{"formula": "yttrium indium nitride YIn2N3", "sg": "Immm", "xc": "DFT-PBEsol", "remark": "doubtful: it includes the strain energy of another functional's geometry", "formation energy [eV/atom]": -0.53}
{"formula": "aluminum zirconium carbide Al4ZrC4", "sg": "P-3m1", "xc": "DFT (r2SCAN)", "remark": "doubtful: it includes the strain energy of another functional's geometry", "formation energy [eV/atom]": -0.44}
{"formula": "Pt2CuZn", "sg": "Fm-3m", "xc": "DFT (LDA)", "remark": "doubtful: it includes the strain energy of another functional's geometry", "formation energy [eV/atom]": -0.38}
{"formula": "ZrNbC2", "sg": "P-6m2", "xc": "PET-OMat-S (machine-learned potential)", "formation energy [eV/atom]": -0.14}
{"formula": "hafnium molybdenum nitride HfMo2N3", "sg": "P-3m1", "xc": "MACE-MPA-0 (machine-learned potential)", "formation energy [eV/atom]": -0.64}
{"formula": "bismuth vanadium selenide BiVSe4", "sg": "Cmcm", "xc": "DFT (r2SCAN)", "formation energy [eV/atom]": -0.43}
{"formula": "SiIn", "sg": "F-43m", "xc": "r²SCAN+rVV10", "remark": "doubtful: it includes the strain energy of another functional's geometry", "formation energy [eV/atom]": 0.48}
{"formula": "Tl-Al-Bi compound TlAlBi2", "sg": "P4/mmm", "xc": "PET-MAD-S 1.6 (machine-learned potential)", "formation energy [eV/atom]": 0.17}
{"formula": "barium ruthenium nitride BaRuN2", "sg": "R3m", "xc": "DFT-PBE", "remark": "doubtful: it includes the strain energy of another functional's geometry", "formation energy [eV/atom]": 0.34}
{"formula": "La-Ag compound La2Ag17", "sg": "R-3m", "xc": "optB88-vdW", "remark": "doubtful: it includes the strain energy of another functional's geometry", "formation energy [eV/atom]": -0.11}
{"formula": "iridium nickel germanide IrNiGe", "sg": "P63/mmc", "xc": "DFT-PBEsol", "formation energy [eV/atom]": -0.16}
{"formula": "palladium nickel silicide PdNiSi4", "sg": "R-3m", "xc": "DFT-PBE", "remark": "doubtful: it includes the strain energy of another functional's geometry", "formation energy [eV/atom]": -0.24}